Computed values

crystal; symmetry; case; functional; lowest zone-center optical phonon frequency (negative if imaginary) [cm⁻¹]
TiSi; Cmmm; -1.5% biaxial strain in the (001) plane; DFT (LDA); 157.1
HgZnSSe; Pmm2; -; SevenNet-0 (machine-learned potential); 37.26
Pb4HgSeTe4; R3m; -; GFN1-xTB (tight binding); 44.18
ordered Ga0.2Sc0.8N; I4/m; -; PET-MAD-S 1.6 (machine-learned potential); 71.64
WMo2; P-3m1; -0.5% biaxial strain parallel to (0001); PET-MAD-S 1.6 (machine-learned potential); 159.3
CoSe; P6_3/mmc; -; DFT (LDA); 110.5
TlTcO4; I41/a; -; SevenNet-0 (machine-learned potential); 28.38
WGe2; I4/mmm; external pressure of 3 GPa; DFT-PBEsol; 177.7